Task: estimate the evGW0@r²SCAN result for C14H24Pb2 (space group No. 12).
Answer: calculated bandgap energy 7.1 eV

Task: estimate the GGA-PBEsol result for Ge2SnSiP4 (space group No. 82) (remark: doubtful: it relaxed to a cell whose proportions differ from the given one's by over 8%).
Answer: enthalpy of formation 0.1 eV/atom

Q: What does GGA-PBEsol give for Cd6Se5Te (space group No. 12) (at 2 GPa)?
A: The cell volume per atom is 22 Å³/atom.

Task: estimate the vdW-DF2 result for Ir3Si4 (space group C2/m).
Answer: DOS within ~0.2 eV of E_F 0.383 states/eV per atom

Task: estimate the r2SCAN meta-GGA result for CoCuP (space group No. 216).
Answer: single-crystal elastic constant C44 71.21 GPa, Poisson's ratio (Voigt–Reuss–Hill average) 0.347, longitudinal sound speed in the polycrystalline material 6.136 km s⁻¹, transverse acoustic velocity v_T in polycrystalline form 2.969 km s⁻¹ and Debye characteristic temperature from elastic data 432.3 K

Q: What does MS1 give for RbIBr2 (space group No. 166) (+1.2% axial strain in the [0001] direction)?
A: The cell volume per atom is 56 Å³/atom.

Task: estimate the r2SCAN meta-GGA result for Y2ZnSb4 (space group No. 115).
Answer: enthalpy of formation -0.8 eV/atom

Q: What does MS1 give for MgIr2N6 (space group No. 65) (in the unit cell of MgIr2O6)?
A: The calculated bandgap energy is 0.0 eV.